Simulation summary

| Crystal | Symmetry | Functional | Result |
|---|---|---|---|
| monoclinic Ga3InSb4Se4Te8 | Pm, #6 | rev-vdW-DF2 | mean interatomic distance between indium and its 6 nearest neighbouring atoms 2.916 Å; mean interatomic distance between gallium and its 6 nearest neighbouring atoms 2.942 Å |
| wolframite InNbO4 | - | r²SCAN | mean interatomic distance between indium and its 6 nearest neighbouring atoms 2.175 Å |